Calculated properties

Calculations on the point defect Zn_Si in Si-I (charge 0, spin 1, about C3v symmetry, nucleus: Si with 4 Si at 2.34 to 2.36 Å, 3.81 Å from the atom with the most spin, mean of 3 alike) with r2SCAN on HSE06 geometries (remark: the ground state is unsure; sensitive to the k-mesh) yield a net spin within the atom's Voronoi cell of 0.018 electrons.